According to RPBE-D3//r²SCAN+rVV10, H2O2 adsorbed on bare α-quartz SiO2(0001), closed by siloxane bridges (coverage 0.70 per nm², intact) (remark: not checked against measurements) has an energy of adsorption, negative when adsorption is favorable of -0.26 eV.
According to r²SCAN+rVV10, adsorbed SiCl2 on hydroxylated alpha-Al2O3(0001), 15.3 bridging OH/nm² (molecular adsorbate, areal density 0.73 nm⁻²) (remark: not checked against measurements) has an energy of adsorption, negative when adsorption is favorable of -1.66 eV.
According to r²SCAN+rVV10//rev-vdW-DF2, TiI4/C49-TiSi2(021) (Si-terminated, a < c < b) (remark: the same calculation in rev-vdW-DF2 missed its lab check; the surface itself rearranges) has an E_ad (negative = bound) of -2.07 eV and a formation energy (reference species: Ti(s), HI(g), H2(g)) of -6.84 eV.
At the HSE06-D3//r²SCAN+rVV10 level, C2H4/freestanding 1L-MoS2 with V_S in the top S plane at a concentration of 1 per 16 sites of that plane (molecular adsorbate, areal density 0.72 nm⁻²) (remark: not checked against measurements) shows an energy of adsorption, negative when adsorption is favorable of -0.36 eV.
At the RPBE-D3//r²SCAN+rVV10 level, COS adsorbed on the fluorinated m-HfO2(-111) surface with a surface F density of 18.3 nm⁻² (molecular adsorbate, areal density 0.76 nm⁻²) (remark: not checked against measurements; the surface is metastable, as it has a lower form; a bond of the surface opens) shows an energy of adsorption, negative when adsorption is favorable of -0.11 eV.
At the r²SCAN+rVV10 level, BH3 on p(2×2)-O/Ru(0001), 0.25 ML O in hcp hollows (molecular adsorbate, areal density 0.99 nm⁻²) (remark: not checked against measurements; counts from the monomer, though the vapour can be largely dimers; at best metastable, as a reacted form is lower in r2SCAN+rVV10) shows an energy of adsorption, negative when adsorption is favorable of -2.40 eV.
At the r²SCAN+rVV10 level, SiH3 on the bare cobalt (0001) surface (molecular adsorbate, areal density 1.19 nm⁻²) (remark: this method missed its lab check) shows an energy of adsorption, negative when adsorption is favorable of -3.36 eV.
At the r²SCAN+rVV10//rev-vdW-DF2 level, surface-bound SiF2 on silicon-terminated Mo5Si3(110) (remark: the same calculation in rev-vdW-DF2 missed its lab check) shows an E_ad (negative = bound) of -2.60 eV and a formation energy (gas-phase references: HF, SiH4, H2) of -3.46 eV.
At the optB88-vdW//rev-vdW-DF2 level, Ir(CH2CHCH2)3 adsorbed on IrAl(110) exposing both Al and Ir atoms (remark: the same calculation in rev-vdW-DF2 missed its lab check) shows an E_ad (negative = bound) of -0.77 eV and a formation energy (reference species: Ir(s), CH4(g), H2(g)) of 9.92 eV.
According to rev-vdW-DF2//r²SCAN+rVV10, HCHO adsorbed on Si(100)-(2×1), with one H on each dimer atom (coverage 0.85 per nm², intact) (remark: not checked against measurements; at best metastable, as a reacted form is lower in r2SCAN+rVV10) has an energy of adsorption, negative when adsorption is favorable of -0.23 eV.
According to RPBE, H2S on the bare copper (111) surface (molecular adsorbate, areal density 1.14 nm⁻²) (remark: the same calculation in r2SCAN+rVV10 missed its lab check) has an energy of adsorption, negative when adsorption is favorable of -0.03 eV.
At the rev-vdW-DF2//r²SCAN+rVV10 level, C2H4 on a fluorinated rutile TiO2(110) slab with 5.2 terminal and 5.2 bridging F per square nanometre (molecular adsorbate, areal density 0.87 nm⁻²) (remark: not checked against measurements; depends on the slab's thickness; the surface is metastable, as it has a lower form) shows an energy of adsorption, negative when adsorption is favorable of -0.20 eV.
According to CCSD(T)-corrected RPA+rSE//r²SCAN+rVV10, EtSH adsorbed on bare β-Si3N4(0001) (molecular adsorbate, areal density 0.67 nm⁻²) (remark: not checked against measurements; the surface is metastable, as it has a lower form; at best metastable, as a reacted form is lower in r2SCAN+rVV10) has an energy of adsorption, negative when adsorption is favorable of -1.87 eV.
At the rev-vdW-DF2 level, Cu(hfac)(cod) adsorbed on Al-terminated θ-CuAl2(001) (cod: 1,5-cyclooctadiene, hfac: hexafluoroacetylacetonate) (remark: this method missed its lab check; a bond is so stretched that an adsorbate may be little more than its pieces; some starts fell apart, so it may be short-lived) shows an E_ad (negative = bound) of -3.12 eV and a ΔE_f (vs. Cu(s), CH4(g), H2O(g), HF(g), H2(g)) of 14.83 eV.
At the r²SCAN+rVV10//rev-vdW-DF2 level, surface-bound CH4 on (001)-oriented, Mo/N-terminated beta-phase Mo2N (remark: the same calculation in rev-vdW-DF2 missed its lab check) shows an E_ad (negative = bound) of -0.29 eV.
At the r²SCAN+rVV10//rev-vdW-DF2 level, NH3 adsorbed on Rh(111) precovered with 6.0 N per nm² (1.01 nm² cell) (remark: the same calculation in rev-vdW-DF2 missed its lab check on clean surfaces; the layer has a lower arrangement that the search missed; the slab's lower magnetic state isn't used) shows an E_ad (negative = bound) of -1.54 eV and a change in adsorption energy relative to the clean surface (positive = weaker binding) of -0.28 eV.
According to HSE06-D3//r²SCAN+rVV10, CH4(ads) on freestanding ML-WSe2 (molecular adsorbate, areal density 0.66 nm⁻²) (remark: not checked against measurements) has an energy of adsorption, negative when adsorption is favorable of -0.18 eV.
At the r²SCAN+rVV10//rev-vdW-DF2 level, RhH(PF3)4 adsorbed on Si-terminated MnP-type RhSi(011) (axes b < a < c) precovered with 5.1 I per nm² (in-plane cell area 1.58 nm²) (remark: the same calculation in rev-vdW-DF2 missed its lab check on clean surfaces; the search may have missed a lower arrangement of the layer) shows an E_ad (negative = bound) of -0.53 eV and a change in adsorption energy relative to the clean surface (positive = weaker binding) of 0.26 eV.
According to rev-vdW-DF2, the Si-terminated HfSi(210) slab with Si2H6 adsorbed (bulk axes b < c < a) (remark: this method missed its lab check) has an E_ad (negative = bound) of -1.70 eV and a formation energy relative to SiH4(g) and H2(g) of -1.59 eV.
According to rev-vdW-DF2, surface-bound CH3CCH on aluminum-terminated Al3Ti(110) (remark: this method missed its lab check) has an E_ad (negative = bound) of -2.07 eV and a formation energy relative to CH4(g) and H2(g) of 2.76 eV.
According to HSE06-D3//r²SCAN+rVV10, Pt(MeCp)Me3 adsorbed on Si0.5Ge0.5(100)-(2×1), with one H on each dimer atom (molecular adsorbate, areal density 0.82 nm⁻²) (remark: not checked against measurements; one random arrangement of the alloy) has an energy of adsorption, negative when adsorption is favorable of -0.71 eV.
According to optB88-vdW//rev-vdW-DF2, surface-bound HI on silicon-terminated NbSi2(10-12) (remark: the same calculation in rev-vdW-DF2 missed its lab check) has an E_ad (negative = bound) of -0.38 eV.
According to optB88-vdW//rev-vdW-DF2, Al(C2H5)3 adsorbed on Al-terminated RuAl(100) precovered with 15.8 O per nm² (1.07 nm² cell) (remark: the same calculation in rev-vdW-DF2 missed its lab check on clean surfaces; the surface itself rearranges; an adsorbed state may be short-lived; it may split as it lands; may include a further rebuilding of the surface) has an E_ad (negative = bound) of -2.25 eV and a change in adsorption energy relative to the clean surface (positive = weaker binding) of -0.56 eV.
At the rev-vdW-DF2//r²SCAN+rVV10 level, W(CO)6 adsorbed on amorphous InGaZnO4 with 6.9 OH per nm² (coverage 0.86 per nm², intact) (remark: not checked against measurements; one small patch, and a learned potential made the glass; the surface is metastable, as it has a lower form) shows an energy of adsorption, negative when adsorption is favorable of -0.58 eV.